First-principles data

According to RPBE, B_i in alpha-Co (most stable configuration on the diffusion path) has a m_loc (solute) of -0.1 μ_B and a defect-induced magnetic moment change ΔM of -1.7 μ_B.
At the RPBE level, a substitutional vanadium dopant in ferrite (Fe) shows a m_loc (solute) of -1.3 μ_B and a defect-induced magnetic moment change ΔM of -3.2 μ_B.
At the RPBE level, Si_Ni in Ni shows a m_loc (solute) of -0.1 μ_B and a defect-induced magnetic moment change ΔM of -2.5 μ_B.
At the r2SCAN level, Ti on Au's site next to a vacancy of Au in Au (Fm-3m) (in the lowest form on its migration path) shows a m_loc (solute) of 0.9 μ_B and a defect-induced magnetic moment change ΔM of 1.6 μ_B.